Crystal & Symmetry & System & Theory & Remark & Result \\
\hline
Ni5Ag3 & Cmmm & - & HSE12s & doubtful: it relaxed to a cell whose proportions differ from the given one's by over 8% & calculated bandgap 0.00 eV \\
Ni3AuInBi & P-6m2 & on the lattice of Ni3CuInBi & OFR2 & - & average DOS within approximately ±0.2 eV of the Fermi level 0.485 states/eV per atom \\
Fe7Ni3 & C2/m & uniaxially strained by -1% along [001] & HISS & doubtful: the cells may be in different spin or electronic states, so their differences needn't come from the stated change & average DOS within approximately ±0.2 eV of the Fermi level 0.283 states/eV per atom; DOS spin polarization near EF -28.90 %; maximum local spin moment 3.160 μB \\
Sb2SeS2 & - & atomically thin sheet & LAK & - & calculated minimum direct band gap 1.620 eV \\
La2Pd4Al3Si & P-4m2 & biaxially strained by +2.4% in the (100) plane, cell otherwise fixed & hybrid DFT (HSE06) & - & calculated bandgap 0.00 eV \\
HgMgSeTe & P3m1 & - & DFT (r2SCAN) & - & density ρ 5.716 g cm⁻³; average nearest-neighbor distance 2.710 Å; lattice parameter a 4.460 Å; c-axis lattice parameter 14.55 Å; mean bond length between the Mg site and its 4 nearest neighbours 2.731 Å \\
Sc4Pt2PdLi & R-3m & - & DFT (r2SCAN) & - & average DOS within approximately ±0.2 eV of the Fermi level 0.714 states/eV per atom \\
Mg2ZrCu & I4/mmm & - & hybrid DFT (HSE06) & doubtful: it includes the strain energy of another functional's geometry & heat of formation -0.08 eV per atom \\